Computed values

GGA-PBEsol gives TaNb3Co2Si4 (C2) (remark: doubtful: it relaxed to a cell whose proportions differ from the given one's by over 8%) a mean atomic volume of 13.8 Å³/atom.

HSE predicts that MgAs2 (Cmce, #64) (remark: doubtful: it includes the strain energy of another functional's geometry) has a ΔE_f of -0.39 eV/atom.

r²SCAN gives the neutral titanium vacancy in TiPd4 (I4/m, #87) (30-atom cell) an electronic DOS in a window of about ±0.4 eV centered on the Fermi energy of 0.773 states/eV per atom.

PBEsol+DMFT predicts that Ti2NiAl3 (P6_3/mmc, #194) has a largest long-lived d-shell local moment in the paramagnetic state of 0.418 Bohr magnetons, a maximum equal-time d-shell moment of 1.681 Bohr magnetons and a m*/m_band of 1.334.

SevenNet-0 (machine-learned potential) gives the (110) surface of Ag4Cu (I4/m, #87) (13.4 Å film) a surface energy σ of 0.92 J m⁻².

PET-OMAD-S (machine-learned potential) predicts that neutral interstitial silver in Au12Ag3Cu (P4/mmm, #123) (32-atom cell, from the pure elements) has a formation energy of 3.57 eV.

r²SCAN predicts that a substitutional ruthenium impurity at the silver site (site 2 of 2) in Ag2ZnSiO4 (Pc, #7) (12.5% Ru) has a net spin magnetisation per cell of 3.074 Bohr magnetons.

HISS gives the (11-20) surface of Co3NiCu2 (P-6m2, #187) (6.2 Å film) (remark: doubtful: it includes the strain energy of another functional's geometry) a surface energy σ of 1.05 J m⁻².

GGA-PBEsol predicts that HfNi6Ge6 (P6/mmm) has a wavenumber of the lowest-lying optical phonon at the Brillouin zone centre (negative if imaginary) of -55.95 cm^-1.

HSE gives the (10-10) surface of PdPtGe (P6_3mc, #186) (3.5 Å film) (remark: doubtful) a WF of 4.80 eV.

HSE gives the (001) surface of Pt8PdAl2 (C2/m, #12) (17.8 Å film) an electronic DOS in a window of about ±0.2 eV centered on the Fermi energy of 0.529 states/eV per atom.

r²SCAN gives CsMgTlF4 (I4mm) a mean atomic volume of 17.6 Å³/atom.

HSE predicts that a substitutional tin impurity at the aluminum site (site 5 of 8) in ordered AlP0.5As0.5 (P3m1, #156) (1 in 32) has a computed width of the largest electronic gap close to E_F of 1.082 eV and a computed electronic gap between occupied and empty levels of 0.000 eV.

GGA-PBEsol gives W2MoGe2Si4 (Fmm2) a mean atomic volume of 13.9 Å³/atom.

GGA-PBEsol predicts that the (110) surface of Ta5W (P4/mmm, #123) (9.2 Å film) has a surface energy σ of 2.72 J m⁻².

WC predicts that the neutral hydrogen vacancy (site 2 of 3) in RbKMg2H6 (P4/mmm, #123) (40-atom cell) (remark: doubtful: a missing or small moment may come from starting with too little spin, or none) has a net spin magnetisation per cell of 0.000 Bohr magnetons and a largest on-site spin moment of 0.000 Bohr magnetons.